Computed values

PBEsol ΔSCF on r2SCAN+rVV10 geometries run on pristine TiN (100) facet, surface Ti atom (bonded to 5 N, and to C of the adsorbate; 0.1 Å above the adsorbate-free surface's top heavy atom; one of 2 alike) beside the adsorbed product of the step InMe2* → InMe* + Me* (earlier: InMe3 dissociates at its bond to Me), adsorbate coverage of 0.86 per nm² (remark: its lab check passed, but had no case like this; the program warned about the relaxation's electronic state; the product may have lower forms) finished: EB(Ti 2p3/2) − EB(substrate Ti 2p3/2) = 0.29 eV
r2SCAN ΔSCF on r2SCAN+rVV10 geometries run on OH-terminated anatase TiO2(001) (4.7 terminal OH nm⁻²), surface Ti atom (bonded to 6 O; 1.5 Å below the adsorbate-free surface's top heavy atom) beside reacted SiH2I2 (split into H2ISi (on O) and I (on Ti)), adsorbate coverage of 0.78 per nm² (remark: its lab check passed, but had no case like this; the real surface's full reconstruction is left out; other products may be lower; less sure, as electrons probably drifted into a level that the hole pulls down; less sure for a transition metal in a compound) finished: EB(Ti 2p3/2) − EB(substrate Ti 2p3/2) = -0.61 eV, final-state relaxation term in BE(Ti 2p3/2) − BE(substrate Ti 2p3/2) = 0.12 eV